Calculated properties

| formula | symmetry | theory | result |
|---|---|---|---|
| Nb3SrSe6 | #193 | r2SCAN+rVV10 | states at the Fermi level 0.42 per eV per atom |
| UO2Br2 (uranyl dibromide) | #62 | r2SCAN shifted to the HSE06 gap+SOC | refractive index at long wavelengths 2.15; electronic permittivity 4.61; refractive index at 589 nm 2.49; birefringence at long wavelengths 0.356; birefringence at 589 nm 0.813; onset of direct absorption at 1 per μm 2.30 eV |
| BiHfSc | #139 | r²SCAN | absorption of a small sphere in water (400 to 700 nm) 15 μm²/μm³; absorption of a small sphere in water (700 to 1350 nm) 7.5 μm²/μm³ |
| Sn4Rh4La3 | #217 | r²SCAN | interband ε2 (0.5 eV) 40; interband ε2 (0.75 eV) 32; interband ε2 (1 eV) 34; interband ε2 (1.25 eV) 27; interband ε2 (1.5 eV) 30; interband ε2 (2 eV) 21 |
| In2AgTe3At | #8 | r2SCAN+rVV10 | electrons per atom (filled shells, Ag 4d) 9.9; band centre from the valence band top (filled shells, Ag 4d) -3.76 eV; electrons per atom (filled shells, In 5s) 1.1; band centre from the valence band top (filled shells, In 5s) -6.23 eV; electrons per atom (filled shells, In 5p) 1.7; electrons per atom (filled shells, Te 5s) 1.7 |
| C10H6N2O4 | #15 | r2SCAN+SOC | valence spin splitting 0.00 meV; valence spin splitting coefficient α 0.00 eV Å; conduction spin splitting 0.00 meV; conduction spin splitting coefficient α 0.00 eV Å |
| V3OF5 | #12 | r2SCAN+U | nearest neighbours (V–O) 1.92 Å; nearest neighbours (V–F) 2.04 Å |
| PdSi2P3 | Imm2 | r²SCAN | plasma frequency 2.13 eV; rms Fermi velocity 5.17 ×10⁵ m/s; resistivity times mean free path 57.2 ×10⁻¹⁶ Ω m²; lowest plasma frequency 0.63 eV; highest plasma frequency 3.55 eV; resistivity times mean free path along best axis 20.7 ×10⁻¹⁶ Ω m² |
| CuRh2CaB | #123 | r²SCAN | elastic constant (C11) 302 GPa; elastic constant (C12) 114 GPa; elastic constant (C13) 68.6 GPa; elastic constant (C33) 252 GPa; elastic constant (C44) 31.6 GPa; elastic constant (C66) 82.5 GPa |
| Rh3MnTi2 | #65 | r²SCAN | magnetic moment 0.76 μB/atom |
| In2Rh4YLa | #187 | r²SCAN | resistivity times mean free path along worst axis 22.5 ×10⁻¹⁶ Ω m² |
| Ga3Ir4TiY2 | #115 | r²SCAN | electrons per atom (filled shells, Y 4d) 1.9; band centre from the Fermi level (filled shells, Y 4d) -2.81 eV; electrons per atom (filled shells, Ti 3d) 2.7; band centre from the Fermi level (filled shells, Ti 3d) -2.37 eV; electrons per atom (filled shells, Ir 5d) 8.1; band centre from the Fermi level (filled shells, Ir 5d) -2.79 eV |